1. C-substituted InSb (F-43m, 3.12% C occupancy on the Sb site, 4.5×10²⁰ cm⁻³), periodic array of neutral dopants, at the undoped r2SCAN+rVV10 lattice, site symmetry -43m: r2SCAN (remark: not checked against measurements) average bond length around C 2.262 angstrom, distance of C from the ideal lattice position 0.00 angstrom, average bond length of the replaced host atom before doping 2.824 angstrom
2. the reaction Al(N(CH3)2)2(Cp)* → Al(N(CH3)2)(Cp)* + N(CH3)2* on Al/Ru-terminated RuAl(110): optB88-vdW//rev-vdW-DF2 (remark: this method puts whole depositions too far uphill; an adsorbate's ring lies on the surface, and has nearly left its metal) surface reaction energy ΔE, each adsorbate in its own cell 0.59 eV
3. K/Nb co-doped perovskite BaTiO3 (2 K_Ba + 2 Nb_Ti per 8 f.u.), one quasi-random cell, stress-free, space group Cm, pseudocubic axes a ≤ b ≤ c: LDA (remark: not checked against measurements) lattice parameter along the a axis 3.947 angstrom, b 3.947 angstrom, length of lattice vector c 3.981 angstrom, V_f.u. 62.01 Å³, mean octahedron–anion–octahedron bond angle 174.0 °, maximum angular distortion of the unit cell from 90° 0.1 °
4. amorphous In-Ga-Zn oxide (In:Ga:Zn = 5:1:3), In atom (bonded to 5 O; to 4 O without the defect; 3.64 Å from the defect) at an O vacancy holding one H (charge +1; as H on metal; the missing O was bonded to 4 In; nearest metals In at 2.0 Å, In at 2.0 Å, In at 2.3 Å, In at 3.6 Å and In at 3.6 Å): r2SCAN (remark: such values missed their lab check, which had only other elements; a learned potential made the glass) ¹¹⁵In NMR quadrupolar coupling parameter C_Q 222 MHz, η (EFG) 0.87
5. Ru(0001), with a quarter layer of O in hcp hollows (2×2), band of the rock of CH3 bonded to Ru (2 modes per cell) at the reacting site after the step Pt(MeCp)Me3 → Pt(MeCp)Me2* + Me*, 1.0 nm² cell: rev-vdW-DF2 (remark: not checked against measurements; the product may have lower forms) IR intensity per cell from the dynamic dipole normal to the surface 0.0 km/mol
6. entrance-channel complex of the gas-phase WH2Cl3 + SiH4 → WH3Cl2 + SiH3Cl exchange reaction, doublet: PBE0-D3(BJ)//ωB97X-D3(BJ) (remark: not checked against measurements; a structure keeps a stray imaginary mode; strong spin-orbit coupling is left out) ΔH(298 K) relative to separated reactants -19.5 kJ mol⁻¹
7. SiC (space group P63mc), recoiling C atom, 4H polytype, on one of the polytype's inequivalent sites, bonded to 4 Si, 192-atom cell at 0 K, kicked about 3° off the line of one of its bonds, away from that neighbour, 68° from pointing at a bonded neighbour, 112° from the c axis, on a line that passes 1.6 Å from the Si atom 3.2 Å ahead, one trajectory after a recoil of 22.6 eV: r2SCAN (remark: not checked against measurements) E_stored (relaxed defect configuration) 11.87 eV
8. bimolecular gas-phase exchange MoO2I2 + TiCl4 → MoO2ClI + TiCl3I: ωB97M-V//ωB97X-D3(BJ) (remark: not checked against measurements) ΔH of reaction at 298 K 12.6 kJ mol⁻¹, Gibbs free energy of reaction at 100 °C and 1 bar 6.2 kJ mol⁻¹, Gibbs free energy of reaction at 200 °C and 1 bar 4.7 kJ mol⁻¹, Gibbs free energy of reaction at 300 °C and 1 bar 3.1 kJ mol⁻¹, Gibbs free energy of reaction at 400 °C and 1 bar 1.6 kJ mol⁻¹